Computed values

[LAK on r²SCAN geometries] a-InGaZnO4 (cooling rate 270 K/ps), O atom (bonded to 3 In and 1 Zn at 2.06 to 2.19 Å), quenched structure 3, no defects (remark: such values missed their lab check; a learned potential made the glass): ¹⁷O C_Q = 3.01 MHz